| crystal | space group | theory | remark | magnetization M [Bohr magnetons per atom] |
|---|---|---|---|---|
| orthorhombic RuDySi | Pnma | r2SCAN | 4f moments left out | 0.00 |
| orthorhombic Ni3La4O9 | Cmc21 | r2SCAN+U | - | 0.00 |